{"compound": "coincidence interface of tetragonal MoSi2(110) with TiN(001)", "system": "6:12 surface unit cells, twist angle 1.7°, in-plane strain in TiN of 2.7% and -3.8%", "method": "DFT-PBEsol", "remark": "not checked against measurements; an idealized interface; the partner is strained, as a thick film wouldn't be", "work of cleavage in MoSi2, interfacial layer retained at the interface [J/m2]": 3.61}
{"compound": "coincidence interface of tetragonal MoSi2(110) with Si-terminated 3C-SiC(111)", "system": "4:9 surface unit cells, twist angle 0.1°, in-plane strain in SiC of -2% and -2.3%", "method": "DFT-PBEsol", "remark": "not checked against measurements; an idealized interface", "work of cleavage in MoSi2, interfacial layer retained at the interface [J/m2]": 4.42}